* diamond cubic Si [Fd-3m], Au on Si's site next to Te on Si's site, net spin 2 μB at charge +1 and 1 μB at charge 0: DFT (r2SCAN) (remark: the spin is unsure; the carrier changes its orbital on the way; a real capture probably passes through an excited state; such barriers missed their lab check, and real ones can be far lower) electron capture barrier from Marcus theory (initial charge state +1) 0.27 eV, Eb (Marcus), hole capture, q = 0 0.06 eV
* β-Si3N4, V_{N}-Mg_{Si}, N site with Si coordination number 3 and average bond distance 1.73 Å, supercell moment 0 μB for charge -1, 1 μB for charge -2: DD-r2SCAN (remark: such barriers missed their lab check, and real ones can be far lower) electron capture barrier from Marcus theory (initial charge state -1) 0.29 eV